DFT results

| Crystal | Space group | System | Functional | Remark | Result | experiment |
|---|---|---|---|---|---|---|
| rhombohedral SrAg4SbBi | R3m | point defect Mg_Ag (next to 9 Ag, 1 Bi, 3 Sb and 1 Sr), 1 of 16 replaced | DFT (LDA) | - | density of states within about 0.4 eV of the Fermi level 0.190 states/eV per atom | - |
| TaSTe | R3m | - | DFT-r2SCAN | - | density of states within about 0.2 eV of the Fermi level 0.925 states/eV per atom; mean Fermi velocity 2.245 10⁵ m/s | - |
| SiGe7 | P-42m | neutral Ge-on-Si antisite, under -1.5% of biaxial strain in the (001) plane, 32-atom cell, Ge-rich | SevenNet-0 (machine-learned potential) | - | formation energy 0.0 eV | - |
| Co2NiSi6 | P-3m1 | - | PW91 | - | density of states within about 0.4 eV of the Fermi level 0.232 states/eV per atom | - |
| hexagonal TaW2N3 | P-6m2 | - | PET-OMat-S (machine-learned potential) | - | volume 11 Å³ per atom | - |
| marcasite-type FeSe2 | Pnnm | point defect Ir_Fe, 1 of 8 replaced | DFT-PBEsol | doubtful | net spin moment of the cell 0.997 μB; largest spin moment on one atom 0.194 μB | - |
| trigonal SnSSe | P3m1 | point defect Se_Sn^× (site 1 of 2), 24-atom cell, μ_i = μ_i(pure element) | PBE+D3(BJ) | - | formation energy 1.8 eV | - |
| cubic NbAl12 | Im-3 | (001)-oriented surface, film 3.8 angstroms in thickness | DFT-PBEsol | - | mean distance to the nearest neighbour 2.697 Å; distance between the film's outermost nuclei 2.723 Å; shortest distance between two atoms 2.677 Å | - |
| monoclinic ordered Na0.5Li0.5YS2 | C2/m | - | DFT-PBEsol | - | bulk modulus 50 GPa | - |
| L12 Fe3Pt | Pm-3m | - | DFT (LDA) | - | magnetic moment 2.0 μB per atom | saturation moment per atom = 2.2 μB (Cu3Au (L1_2) type, ordered, extrapolated to 0 K, magnetization) |
| rhombohedral ordered Ge0.7Si0.3 | R3m | point defect v_Si^× (site 1 of 3), Ge-rich environment, 30 atoms per supercell | DFT-PBEsol | doubtful | formation energy 2.7 eV | - |
| monoclinic MoReSe4 | Cm | - | DFT-PBEsol | - | density of states within about 0.2 eV of the Fermi level 0.397 states/eV per atom | - |
| TaWSSe3 | P3m1 | neutral Se-on-W antisite, 24-atom cell | optB88-vdW | doubtful: the cells may differ in a second way, such as a distortion that only some of them made, so their differences needn't come from the stated change | density of states within about 0.4 eV of the Fermi level 0.473 states/eV per atom | - |
| 1T-HfSe2 | P-3m1 | sheet, 4 layers | rev-vdW-DF2 | - | electron effective mass 0.33 electron masses | - |
| CdZnSe2 | P-4m2 | neutral Se vacancy, under +3% of biaxial strain in the (001) plane, 32-atom cell, from the pure elements | PET-OMat-S (machine-learned potential) | - | formation energy 2.6 eV | - |
| HfTiMo2Si4 | Pmm2 | - | TPSS | - | density of states within about 0.4 eV of the Fermi level 0.525 states/eV per atom | - |
| tetragonal ordered Ge0.5Si0.5O2 | I41md | (110)-oriented surface, film 4.4 angstroms in thickness | HSE06@PBE | - | theoretical band gap 4.8 eV | - |
| trigonal ordered Ga0.5Al0.5N | P3m1 | point defect v_Ga^×, 36-atom cell, μ_i = μ_i(pure element) | PET-OMat-S (machine-learned potential) | - | formation energy 7.3 eV | - |
| beta-KBiS2 | - | (11-20)-oriented surface, film 6.1 angstroms in thickness | DFT-r2SCAN | - | mean distance to the nearest neighbour 2.860 Å; distance between the film's outermost nuclei 4.537 Å; shortest distance between two atoms 2.701 Å | - |
| HfTi3Si4 | Pm | neutral Si interstitial, 32-atom cell, from the pure elements | DFT-PBEsol | - | formation energy 3.5 eV | - |
| monoclinic ordered Hf0.5Ti0.5O2 | P2/c | (001)-oriented surface, film 5.1 angstroms in thickness | DFT-r2SCAN | - | ionization energy 6.3 eV | - |
| Mg2CdZn3O6 | P3m1 | Ag substituting for Zn (site 1 of 3), 1 in 9 | PBE0 | - | theoretical widest gap near the Fermi level 1.496 eV; theoretical gap between filled and empty levels 0.000 eV | - |
| monoclinic ordered Si2Ge0.5Sn0.5C | Cm | - | DFT-r2SCAN | - | density of states within about 0.4 eV of the Fermi level 0.107 states/eV per atom | - |
| PbZnS2 | P63mc | Bi substituting for Pb, 1 in 8 | rev-vdW-DF2 | - | substitution energy 1.0 eV | - |